{"formula": "HfNbS4", "sg": "P2/m, No. 10", "xc": "rev-vdW-DF2", "E_form [eV/atom]": -1.47}